DFT results

lead mercury sulfide (PbHg₂S₃) (Cc, monoclinic), same cell size and shape as CdHg₂S₃ | r²SCAN | optical transition energy (median): 4.417 eV
hafnium titanium carbide (Hf₄TiC₅) (R-3m, rhombohedral), same cell size and shape as Ta₄TiC₅ | r²SCAN | density of states N(E) averaged over approximately E_F ± 0.2 eV: 0.127 states/eV per atom
intermetallic PtIn₂ (I4/mcm, tetragonal) | r²SCAN | ρ_calc: 11.50 g cm⁻³ | average nearest-neighbor distance: 2.831 Å | cell parameter a: 6.642 Å | unit cell dimension c: 5.562 Å | mean distance d_avg of the 10 nearest atoms from the Pt site: 2.840 Å; vs experiment: PtIn2 (damiaoite, Fm-3m): density 10.94 g/cm³
gallium aluminum phosphide (GaAl₃P₄) (Pmm2, orthorhombic), +0.75% (100) biaxial strain | DD-RSH-CAM | calculated electronic band gap: 2.28 eV
FLaS (P4/nmm, tetragonal), +0.5% (001) biaxial strain | GGA-PBEsol | cell parameter a: 4.025 Å | unit cell dimension c: 6.867 Å | ρ_calc: 5.672 g cm⁻³ | average nearest-neighbor distance: 2.669 Å | shortest center-to-vertex distance in the La coordination polyhedron: 2.560 Å | longest La bond length in the first coordination shell: 2.560 Å; vs experiment: unstrained FLaS (PbClF type, P4/nmm): a = 4.02, c = 6.99 Å; unstrained FLaS (tetragonal PbFCl type, P4/nmm): density 5.581 g/cm³ (X-ray density)
iron nickel silicide (Fe₂NiSi) (P4/mmm, tetragonal) | MS1 | formation enthalpy: -0.30 eV atom⁻¹
MoO₃-II (P2₁/m, monoclinic) | LDA | calculated electronic band gap: 1.87 eV; vs experiment: MoO3 (Pnma): band gap 2.9 eV
manganese copper germanide (Mn₅CuGe₂) (Amm2, orthorhombic), uniaxial strain ∥ [010]: -1% | r²SCAN | longest Ge bond length in the first coordination shell: 2.746 Å | mean transverse strain ε_trans: 0.735 %
Rh7Sn3 (C2/m), at 6 GPa | GGA-PBEsol | cell volume per atom: 14.9 Å³/atom
NbRuCoAl (Pmmm) | PET-OMat-S (machine-learned potential) | cell volume per atom: 14.2 Å³/atom
Sn3SiS4Se4 (P2/m) | rev-vdW-DF2 | cell volume per atom: 23.7 Å³/atom
intermetallic ZrCuAl (Imma, orthorhombic) | HSE12s | density of states N(E) averaged over approximately E_F ± 0.2 eV: 0.417 states/eV per atom | DOS spin polarization near E_F: -2.67 % | maximum atom-resolved spin moment: 0.803 μB
intermetallic NbRu₂Ag (P4/mmm, tetragonal) | PET-OMat-S (machine-learned potential) | cell volume per atom: 15.5 Å³/atom
2H-WTe2 (P63/mmc), +1.5% uniaxial strain along [11-20], other dimensions held | vdW-DF-C09 | E(ε) − E(0): 2.893 meV/atom | tension-positive uniaxial stress: 2.163 GPa
C₆N₆O₃ (P2₁, monoclinic), pressurized to 2 GPa | r²SCAN+D3(BJ) | calculated E_g^dir: 3.026 eV
intermetallic PtCu₅Al (R3m, rhombohedral) | r²SCAN | cell parameter a: 2.665 Å | unit cell dimension c: 43.27 Å | ρ_calc: 10.11 g cm⁻³ | average nearest-neighbor distance: 2.545 Å